DFT results

Task: estimate the DFT-HSE06 result for S substituting for O (site 5 of 6) in Bi2Ti4O11 (space group P-1) (1 in 22).
Answer: lattice constant a 14.85 Å, lattice constant b 3.879 Å, lattice constant c 10.26 Å, mean distance from the doped site to its 3 nearest neighbours 2.352 Å and change in volume per atom 5.337 %

Q: What does DFT-PBEsol give for a Ce-on-Sr substitution in scheelite-type SrMoO4 (space group I4_1/a) (1 out of 4)?
A: The lattice constant a is 5.353 Å, the lattice constant c is 11.72 Å, the mean distance from the doped site to its 8 nearest neighbours is 2.456 Å and the change in volume per atom is -2.579 %.